First-principles data

Task: estimate the RPBE//rev-vdW-DF2 result for the IrSi(011) surface step from IrF6* + H* to IrF5* + HF* (terminating layer Si, crystal axes b < a < c) (remark: this method puts whole depositions too far uphill).
Answer: reaction energy E_rxn, non-interacting separate adsorbates -0.75 eV

Task: estimate the HSE06 result for Ga and Lu co-doped wurtzite AlN (16.7% and 16.7% of cation sites, respectively) (fully relaxed, single Al32Ga8Lu8N48 SQS) (remark: the same calculation in r2SCAN+rVV10 missed its lab check).
Answer: thickness-extensional coupling factor squared, k_t² 9.5 %

Q: What does scalar-relativistic ωB97M-V give for the manganese–zirconium neutral-atom pair in isolation (energies in the center-of-mass system, classical scattering by the repulsive branch of the lowest state identified) (remark: not checked against measurements)?
A: The momentum transfer cross-section σ_mt at a collision energy of 100 eV is 3.54 Å², the momentum transfer cross-section σ_mt at a collision energy of 300 eV is 2.32 Å², the momentum transfer cross-section σ_mt at a collision energy of 1000 eV is 1.34 Å² and the momentum transfer cross-section σ_mt at a collision energy of 3000 eV is 0.686 Å².

Q: What does r²SCAN give for an interstitial O2 molecule in amorphous In-Ga-Zn oxide (In:Ga:Zn = 5:1:6) (at a site beside a void where it rests at charge 0 as a triplet O2 molecule, with O bonded to Zn at 2.27 Å, and O bonded to no metal) (remark: a learned potential made the glass; not checked against measurements, and a related check on crystals missed; one site in one model)?
A: The E_CBM - E(0/-2) is 0.28 eV, the E_CBM - E(0/-1) is 0.43 eV and the E_CBM - E(-1/-2) is 0.14 eV.

Task: estimate the PBEsol + Landauer transport result for the hcp Ru(0001) / 1 atomic plane of hcp Ti(0001) / hcp Ru(0001) junction (listed from the bottom up, matched at 16:13:16 surface cells, strained by up to 1.5%, each crystal's close-packed rows turned from the last one's by 14° then 14°) (remark: the same calculation in r2SCAN missed its lab check on sharp joins of pure metals; an idealized interface).
Answer: RA product 0.838 fΩ m², mean electron reflectance 58.4 % and specific Landauer conductance (per unit area) 0.6972 ×10¹⁵ S/m²

Q: What does r2SCAN + defect scattering theory give for the Al vacancy (V_Al) in orthorhombic Al2Ti in Cmmm (2b Wyckoff site of Al, a shorter than b) (remark: not checked against measurements)?
A: The isotropic average of the dilute-limit defect resistivity per at.% is 21.0 μΩ cm per at.%, the residual resistivity increase per at.% of defects along [100], dilute limit is 14.5 μΩ cm per at.%, the dilute-limit defect resistivity per at.% for current along b is 20.1 μΩ cm per at.% and the specific residual resistivity along the c axis (dilute limit) is 28.4 μΩ cm per at.%.

Task: estimate the r²SCAN result for hexagonal molybdenum phosphide (remark: not checked against measurements).
Answer: ballistic conductance per unit area across the (0001) plane 0.738 ×10¹⁵ S/m², ballistic conductance per unit area across the (10-10) plane 0.594 ×10¹⁵ S/m², ballistic conductance per unit area across the (11-20) plane 0.601 ×10¹⁵ S/m², ballistic conductance per unit area across the (10-11) plane 0.684 ×10¹⁵ S/m² and direction-averaged specific Sharvin conductance 0.659 ×10¹⁵ S/m²

Q: What does PBE0-D3(BJ) give for the gas-phase reaction SiH2(NHtBu)2 → SiH(NHtBu) + tBuNH2?
A: The transition-state imaginary wavenumber (magnitude) is 1524 cm^-1, the d_TS(Si-H), breaking bond is 1.644 Å, the d_TS(Si-N), breaking bond is 1.884 Å and the forming N-H bond length in the transition state is 1.358 Å.